DFT results

gallium nitride (GaN), H_i-N_i, charge +1, spin 1/2, about C1 symmetry, nucleus: Ga with 4 N at 1.89 to 1.97 Å, 2.74 Å from the atom with the most spin; DD-PBE0 on HSE06 geometries (remark: the isotropic part lacks core polarization); isotropic ⁶⁹Ga hyperfine coupling a: 76.8 MHz; axial ⁶⁹Ga hyperfine coupling b (A∥ = a + 2b): 16.2 MHz
β-gallium oxide [C2/m, #12], P_O, charge 0, spin 1/2, on the O site with 3 Ga at a mean 1.91 Å, about Cs symmetry, nucleus: Ga with 5 O at 1.95 to 2.18 Å and 1 P at 2.27 Å, 2.27 Å from the atom with the most spin, mean of 2 alike; DD-PBE0 on HSE06 geometries (remark: this charge is never the stable one; the isotropic part lacks core polarization); isotropic ⁶⁹Ga hyperfine coupling a: 29.7 MHz; axial ⁶⁹Ga hyperfine coupling b (A∥ = a + 2b): 5.72 MHz
InGaZnO4 [P2/m], interstitial F next to interstitial H, Ga and Zn ordered in rows, charge +1, spin 1/2, about C1 symmetry, nucleus: Ga with 5 O at 1.88 to 2.07 Å, 1.91 Å from the atom with the most spin; r2SCAN on HSE06 geometries (remark: a lower, rearranged state exists; the isotropic part lacks core polarization; in a test radical the isotropic part was over 25% off the all-electron value); isotropic ⁶⁹Ga hyperfine coupling a: -85.2 MHz; axial ⁶⁹Ga hyperfine coupling b (A∥ = a + 2b): -2.10 MHz